Computed values

gaseous Cu(C2H4), name: (ethylene)copper; binary-encounter-Bethe (BEB) theory on Hartree-Fock orbitals with an ωB97M-V threshold (remark: not checked against measurements; Hartree-Fock's electronic state may differ from DFT's); Maxwellian-averaged ionization rate coefficient at an electron temperature of 2 eV: 1.5e-15 m³/s; Maxwellian-averaged ionization rate coefficient at an electron temperature of 3 eV: 5.8e-15 m³/s; Maxwellian-averaged ionization rate coefficient at an electron temperature of 5 eV: 2.1e-14 m³/s; Maxwellian-averaged ionization rate coefficient at an electron temperature of 10 eV: 7.4e-14 m³/s
gaseous SiH2(NHMe2), name: (dimethylamine)dihydridosilicon; binary-encounter-Bethe (BEB) theory on Hartree-Fock orbitals with an ωB97M-V threshold (remark: not checked against measurements); Maxwellian-averaged ionization rate coefficient at an electron temperature of 2 eV: 1.2e-15 m³/s; Maxwellian-averaged ionization rate coefficient at an electron temperature of 3 eV: 6.1e-15 m³/s; Maxwellian-averaged ionization rate coefficient at an electron temperature of 5 eV: 2.7e-14 m³/s; Maxwellian-averaged ionization rate coefficient at an electron temperature of 10 eV: 1.1e-13 m³/s
gaseous Sc(MeCp)2, name: bis(methylcyclopentadienyl)scandium; binary-encounter-Bethe (BEB) theory on Hartree-Fock orbitals with an ωB97M-V threshold (remark: not checked against measurements; Hartree-Fock's electronic state may differ from DFT's); Maxwellian-averaged ionization rate coefficient at an electron temperature of 2 eV: 2.6e-15 m³/s; Maxwellian-averaged ionization rate coefficient at an electron temperature of 3 eV: 1.2e-14 m³/s; Maxwellian-averaged ionization rate coefficient at an electron temperature of 5 eV: 5.6e-14 m³/s; Maxwellian-averaged ionization rate coefficient at an electron temperature of 10 eV: 2.4e-13 m³/s
gaseous Mn(OAc), name: (acetato)manganese; binary-encounter-Bethe (BEB) theory on Hartree-Fock orbitals with an ωB97M-V threshold (remark: not checked against measurements; Hartree-Fock's electronic state may differ from DFT's); Maxwellian-averaged ionization rate coefficient at an electron temperature of 2 eV: 6.4e-16 m³/s; Maxwellian-averaged ionization rate coefficient at an electron temperature of 3 eV: 3.2e-15 m³/s; Maxwellian-averaged ionization rate coefficient at an electron temperature of 5 eV: 1.5e-14 m³/s; Maxwellian-averaged ionization rate coefficient at an electron temperature of 10 eV: 6.9e-14 m³/s
gaseous Co(CO)(NO)(PH3), name: carbonyl(nitrosyl)(phosphine)cobalt; binary-encounter-Bethe (BEB) theory on Hartree-Fock orbitals with an ωB97M-V threshold (remark: not checked against measurements; its ionization threshold is unsure; Hartree-Fock's electronic state may differ from DFT's; spin-contaminated); Maxwellian-averaged ionization rate coefficient at an electron temperature of 2 eV: 4.2e-16 m³/s; Maxwellian-averaged ionization rate coefficient at an electron temperature of 3 eV: 2.4e-15 m³/s; Maxwellian-averaged ionization rate coefficient at an electron temperature of 5 eV: 1.4e-14 m³/s; Maxwellian-averaged ionization rate coefficient at an electron temperature of 10 eV: 7e-14 m³/s
gaseous AlH(OH), name: hydrido(hydroxo)aluminium; binary-encounter-Bethe (BEB) theory on Hartree-Fock orbitals with an ωB97M-V threshold (remark: not checked against measurements); Maxwellian-averaged ionization rate coefficient at an electron temperature of 2 eV: 4.4e-16 m³/s; Maxwellian-averaged ionization rate coefficient at an electron temperature of 3 eV: 2.4e-15 m³/s; Maxwellian-averaged ionization rate coefficient at an electron temperature of 5 eV: 1.1e-14 m³/s; Maxwellian-averaged ionization rate coefficient at an electron temperature of 10 eV: 4.6e-14 m³/s
gaseous Zr(MeCp)2, name: bis(methylcyclopentadienyl)zirconium; binary-encounter-Bethe (BEB) theory on Hartree-Fock orbitals with an ωB97M-V threshold (remark: not checked against measurements; Hartree-Fock's electronic state may differ from DFT's); Maxwellian-averaged ionization rate coefficient at an electron temperature of 2 eV: 4e-15 m³/s; Maxwellian-averaged ionization rate coefficient at an electron temperature of 3 eV: 1.7e-14 m³/s; Maxwellian-averaged ionization rate coefficient at an electron temperature of 5 eV: 6.9e-14 m³/s; Maxwellian-averaged ionization rate coefficient at an electron temperature of 10 eV: 2.7e-13 m³/s
gaseous Pt(cod), name: (1,5-cyclooctadiene)platinum; binary-encounter-Bethe (BEB) theory on Hartree-Fock orbitals with an ωB97M-V threshold (remark: not checked against measurements; Hartree-Fock's electronic state may differ from DFT's); Maxwellian-averaged ionization rate coefficient at an electron temperature of 2 eV: 1.3e-15 m³/s; Maxwellian-averaged ionization rate coefficient at an electron temperature of 3 eV: 8.1e-15 m³/s; Maxwellian-averaged ionization rate coefficient at an electron temperature of 5 eV: 4.4e-14 m³/s; Maxwellian-averaged ionization rate coefficient at an electron temperature of 10 eV: 2e-13 m³/s
gaseous CuCp(SMe2), name: (cyclopentadienyl)(dimethyl sulfide)copper; binary-encounter-Bethe (BEB) theory on Hartree-Fock orbitals with an ωB97M-V threshold (remark: not checked against measurements; its ionization threshold is unsure; Hartree-Fock's electronic state may differ from DFT's); Maxwellian-averaged ionization rate coefficient at an electron temperature of 2 eV: 1.6e-15 m³/s; Maxwellian-averaged ionization rate coefficient at an electron temperature of 3 eV: 7.7e-15 m³/s; Maxwellian-averaged ionization rate coefficient at an electron temperature of 5 eV: 3.6e-14 m³/s; Maxwellian-averaged ionization rate coefficient at an electron temperature of 10 eV: 1.6e-13 m³/s
gaseous GeCl4(py), name: tetrachloro(pyridine)germanium; binary-encounter-Bethe (BEB) theory on Hartree-Fock orbitals with an ωB97M-V threshold (remark: not checked against measurements); Maxwellian-averaged ionization rate coefficient at an electron temperature of 2 eV: 4.1e-16 m³/s; Maxwellian-averaged ionization rate coefficient at an electron temperature of 3 eV: 4.1e-15 m³/s; Maxwellian-averaged ionization rate coefficient at an electron temperature of 5 eV: 3e-14 m³/s; Maxwellian-averaged ionization rate coefficient at an electron temperature of 10 eV: 1.7e-13 m³/s
gaseous MnF3, name: manganese trifluoride; binary-encounter-Bethe (BEB) theory on Hartree-Fock orbitals with an ωB97M-V threshold (remark: not checked against measurements; its ionization threshold is unsure; Hartree-Fock's electronic state may differ from DFT's); Maxwellian-averaged ionization rate coefficient at an electron temperature of 2 eV: 9.7e-18 m³/s; Maxwellian-averaged ionization rate coefficient at an electron temperature of 3 eV: 1.8e-16 m³/s; Maxwellian-averaged ionization rate coefficient at an electron temperature of 5 eV: 2.3e-15 m³/s; Maxwellian-averaged ionization rate coefficient at an electron temperature of 10 eV: 2e-14 m³/s
gaseous 4-MeC6H4NH2, name: 4-methylaniline; binary-encounter-Bethe (BEB) theory on Hartree-Fock orbitals with an ωB97M-V threshold (remark: not checked against measurements); Maxwellian-averaged ionization rate coefficient at an electron temperature of 2 eV: 8.6e-16 m³/s; Maxwellian-averaged ionization rate coefficient at an electron temperature of 3 eV: 5.1e-15 m³/s; Maxwellian-averaged ionization rate coefficient at an electron temperature of 5 eV: 2.7e-14 m³/s; Maxwellian-averaged ionization rate coefficient at an electron temperature of 10 eV: 1.3e-13 m³/s
gaseous GeCl3(NEtMe), name: trichloro(ethylmethylamino)germane; binary-encounter-Bethe (BEB) theory on Hartree-Fock orbitals with an ωB97M-V threshold (remark: not checked against measurements); Maxwellian-averaged ionization rate coefficient at an electron temperature of 2 eV: 3.6e-16 m³/s; Maxwellian-averaged ionization rate coefficient at an electron temperature of 3 eV: 3.3e-15 m³/s; Maxwellian-averaged ionization rate coefficient at an electron temperature of 5 eV: 2.4e-14 m³/s; Maxwellian-averaged ionization rate coefficient at an electron temperature of 10 eV: 1.4e-13 m³/s
gaseous Cr(acac)3, name: tris(acetylacetonato)chromium; binary-encounter-Bethe (BEB) theory on Hartree-Fock orbitals with an ωB97M-V threshold (remark: not checked against measurements; its ionization threshold is unsure; Hartree-Fock's electronic state may differ from DFT's); Maxwellian-averaged ionization rate coefficient at an electron temperature of 2 eV: 1.5e-15 m³/s; Maxwellian-averaged ionization rate coefficient at an electron temperature of 3 eV: 9.4e-15 m³/s; Maxwellian-averaged ionization rate coefficient at an electron temperature of 5 eV: 5.5e-14 m³/s; Maxwellian-averaged ionization rate coefficient at an electron temperature of 10 eV: 2.8e-13 m³/s
gaseous Mo(CO)3(NH3), name: amminetricarbonylmolybdenum; binary-encounter-Bethe (BEB) theory on Hartree-Fock orbitals with an ωB97M-V threshold (remark: not checked against measurements; Hartree-Fock's electronic state may differ from DFT's); Maxwellian-averaged ionization rate coefficient at an electron temperature of 2 eV: 1.5e-15 m³/s; Maxwellian-averaged ionization rate coefficient at an electron temperature of 3 eV: 7.3e-15 m³/s; Maxwellian-averaged ionization rate coefficient at an electron temperature of 5 eV: 3.2e-14 m³/s; Maxwellian-averaged ionization rate coefficient at an electron temperature of 10 eV: 1.3e-13 m³/s
gaseous SiH2(nBu), name: butyldihydridosilicon; binary-encounter-Bethe (BEB) theory on Hartree-Fock orbitals with an ωB97M-V threshold (remark: not checked against measurements); Maxwellian-averaged ionization rate coefficient at an electron temperature of 2 eV: 5.4e-16 m³/s; Maxwellian-averaged ionization rate coefficient at an electron temperature of 3 eV: 3.5e-15 m³/s; Maxwellian-averaged ionization rate coefficient at an electron temperature of 5 eV: 2.1e-14 m³/s; Maxwellian-averaged ionization rate coefficient at an electron temperature of 10 eV: 1.1e-13 m³/s
gaseous TaF4(OSiMe3), name: tetrafluoro(trimethylsiloxo)tantalum; binary-encounter-Bethe (BEB) theory on Hartree-Fock orbitals with an ωB97M-V threshold (remark: not checked against measurements; Hartree-Fock's electronic state may differ from DFT's); Maxwellian-averaged ionization rate coefficient at an electron temperature of 2 eV: 1.5e-16 m³/s; Maxwellian-averaged ionization rate coefficient at an electron temperature of 3 eV: 1.6e-15 m³/s; Maxwellian-averaged ionization rate coefficient at an electron temperature of 5 eV: 1.4e-14 m³/s; Maxwellian-averaged ionization rate coefficient at an electron temperature of 10 eV: 9.5e-14 m³/s
gaseous ZnCpMe, name: (cyclopentadienyl)(methyl)zinc; binary-encounter-Bethe (BEB) theory on Hartree-Fock orbitals with an ωB97M-V threshold (remark: not checked against measurements); Maxwellian-averaged ionization rate coefficient at an electron temperature of 2 eV: 7.1e-16 m³/s; Maxwellian-averaged ionization rate coefficient at an electron temperature of 3 eV: 4.5e-15 m³/s; Maxwellian-averaged ionization rate coefficient at an electron temperature of 5 eV: 2.5e-14 m³/s; Maxwellian-averaged ionization rate coefficient at an electron temperature of 10 eV: 1.2e-13 m³/s
gaseous Ir(EtCp)(C2H4)2, name: (ethylcyclopentadienyl)bis(ethylene)iridium; binary-encounter-Bethe (BEB) theory on Hartree-Fock orbitals with an ωB97M-V threshold (remark: not checked against measurements; Hartree-Fock's electronic state may differ from DFT's); Maxwellian-averaged ionization rate coefficient at an electron temperature of 2 eV: 1.3e-15 m³/s; Maxwellian-averaged ionization rate coefficient at an electron temperature of 3 eV: 8.5e-15 m³/s; Maxwellian-averaged ionization rate coefficient at an electron temperature of 5 eV: 4.8e-14 m³/s; Maxwellian-averaged ionization rate coefficient at an electron temperature of 10 eV: 2.3e-13 m³/s
gaseous GaMe2(tBu), name: (tert-butyl)dimethylgallium; binary-encounter-Bethe (BEB) theory on Hartree-Fock orbitals with an ωB97M-V threshold (remark: not checked against measurements); Maxwellian-averaged ionization rate coefficient at an electron temperature of 2 eV: 5e-16 m³/s; Maxwellian-averaged ionization rate coefficient at an electron temperature of 3 eV: 3.8e-15 m³/s; Maxwellian-averaged ionization rate coefficient at an electron temperature of 5 eV: 2.5e-14 m³/s; Maxwellian-averaged ionization rate coefficient at an electron temperature of 10 eV: 1.3e-13 m³/s
gaseous BHCl2, name: dichloroborane; binary-encounter-Bethe (BEB) theory on Hartree-Fock orbitals with an ωB97M-V threshold (remark: not checked against measurements); Maxwellian-averaged ionization rate coefficient at an electron temperature of 2 eV: 1.1e-16 m³/s; Maxwellian-averaged ionization rate coefficient at an electron temperature of 3 eV: 1.2e-15 m³/s; Maxwellian-averaged ionization rate coefficient at an electron temperature of 5 eV: 9.5e-15 m³/s; Maxwellian-averaged ionization rate coefficient at an electron temperature of 10 eV: 5.4e-14 m³/s
gaseous SiF3(NiPr2), name: (diisopropylamino)trifluorosilane; binary-encounter-Bethe (BEB) theory on Hartree-Fock orbitals with an ωB97M-V threshold (remark: not checked against measurements); Maxwellian-averaged ionization rate coefficient at an electron temperature of 2 eV: 2.7e-16 m³/s; Maxwellian-averaged ionization rate coefficient at an electron temperature of 3 eV: 2.4e-15 m³/s; Maxwellian-averaged ionization rate coefficient at an electron temperature of 5 eV: 1.9e-14 m³/s; Maxwellian-averaged ionization rate coefficient at an electron temperature of 10 eV: 1.2e-13 m³/s
gaseous SnBrI, name: bromoiodotin; binary-encounter-Bethe (BEB) theory on Hartree-Fock orbitals with an ωB97M-V threshold (remark: not checked against measurements); Maxwellian-averaged ionization rate coefficient at an electron temperature of 2 eV: 7.3e-16 m³/s; Maxwellian-averaged ionization rate coefficient at an electron temperature of 3 eV: 5.3e-15 m³/s; Maxwellian-averaged ionization rate coefficient at an electron temperature of 5 eV: 2.9e-14 m³/s; Maxwellian-averaged ionization rate coefficient at an electron temperature of 10 eV: 1.2e-13 m³/s
gaseous GeH3(NMe2), name: (dimethylamino)germane; binary-encounter-Bethe (BEB) theory on Hartree-Fock orbitals with an ωB97M-V threshold (remark: not checked against measurements); Maxwellian-averaged ionization rate coefficient at an electron temperature of 2 eV: 4e-16 m³/s; Maxwellian-averaged ionization rate coefficient at an electron temperature of 3 eV: 2.8e-15 m³/s; Maxwellian-averaged ionization rate coefficient at an electron temperature of 5 eV: 1.7e-14 m³/s; Maxwellian-averaged ionization rate coefficient at an electron temperature of 10 eV: 8.6e-14 m³/s